KCu2Sb in C2/m | vdW-DF3-opt2 | D$_{calc}$: 4.51 g/cm^3 | density of states at the Fermi energy: 0.352 per eV per atom
TiRe$_{2}$FeAl$_{2}$ in C2/m | DFT-r2SCAN | D$_{calc}$: 10.37 g/cm^3 | decomposition energy (negative if stable): 175 meV/atom | cohesive energy per atom: 5.49 eV atom⁻¹ | density of states at the Fermi energy: 0.53 per eV per atom
CrNbO in P4/nmm | DFT-r2SCAN | D$_{calc}$: 7.57 g/cm^3 | decomposition energy (negative if stable): 352 meV/atom | cohesive energy per atom: 5.38 eV atom⁻¹ | density of states at the Fermi energy: 0.51 per eV per atom
YPd$_{3}$S$_{4}$ in Pm$\bar{3}$n | DFT-r2SCAN | D$_{calc}$: 6.00 g/cm^3 | decomposition energy (negative if stable): 3 meV/atom | cohesive energy per atom: 4.58 eV atom⁻¹ | density of states at the Fermi energy: 0.42 per eV per atom